LAK ΔSCF on r2SCAN geometries run on a-In-Zn-O (cation ratio In:Zn = 5:1), In atom (with a share of the trapped electrons; neighbours O at 2.04, 2.13, 2.16 and 2.38 Å; nearest metal In at 2.83 Å; 2.45 Å from the defect) at interstitial H (charge -1; as a hydroxyl; nearest metals In at 2.4 Å, Zn at 2.5 Å, In at 2.7 Å, In at 2.9 Å and In at 2.9 Å) (remark: not checked against measurements; a learned potential made the glass; it may ionize in a larger cell; metals trap two of the electrons, and in HSE06 such forms are almost never as stable as charge +1; without the cell's charged background, about 0.2 eV higher per unit of positive charge) finished: indium 3d core-level binding energy minus its mean value in the film without defects = -0.55 eV
r2SCAN ΔSCF run on a-In-Ga-O (cation ratio In:Ga = 2:1), In atom (with a share of the trapped electrons; neighbours O at 2.21, 2.25, 2.31, 2.35 and 2.40 Å; nearest metal In at 2.84 Å; 5.91 Å from the defect) at interstitial H (charge -1; as a hydroxyl; nearest metals In at 2.5 Å, In at 2.6 Å, In at 2.7 Å, Ga at 2.8 Å and Ga at 3.1 Å) (remark: not checked against measurements; a learned potential made the glass; metals trap two of the electrons, and in HSE06 such forms are almost never as stable as charge +1; includes a lasting rearrangement of the glass; without the cell's charged background, about 0.2 eV higher per unit of positive charge) finished: indium 3d core-level binding energy minus its mean value in the film without defects = -0.29 eV
r2SCAN ΔSCF run on amorphous mixed oxide of indium, gallium and zinc in the atomic proportions 2:1:1, In atom (neighbours O at 2.10, 2.14, 2.15, 2.16 and 2.17 Å; nearest metal Zn at 3.14 Å; 3.8 Å from the defect) at interstitial H (charge +1; as a hydroxyl; nearest metals Zn at 2.5 Å, In at 2.6 Å, Zn at 2.7 Å, Ga at 2.9 Å and Zn at 2.9 Å) (remark: not checked against measurements; a learned potential made the glass; includes a lasting rearrangement of the glass; without the cell's charged background, about 0.2 eV higher per unit of positive charge) finished: indium 3d core-level binding energy minus its mean value in the film without defects = 0.09 eV
r2SCAN ΔSCF run on a-In-Ga-O (cation ratio In:Ga = 3:1), In atom (with a share of the trapped electrons; neighbours O at 2.15, 2.23 and 2.44 Å; H at 1.99 Å; nearest metal In at 2.95 Å; 1.55 Å from the defect) at an O vacancy with one H 2.6 Å away (charge -1; as H on metal; the missing O was bonded to 3 In; the metals nearest to the vacant site are In at 1.6 Å, In at 2.2 Å, In at 2.5 Å, In at 2.8 Å and Ga at 3.0 Å) (remark: not checked against measurements; a learned potential made the glass; it may ionize in a larger cell; metals trap two of the electrons, and in HSE06 such forms are almost never as stable as charge +1; without the cell's charged background, about 0.2 eV higher per unit of positive charge) finished: indium 3d core-level binding energy minus its mean value in the film without defects = -0.15 eV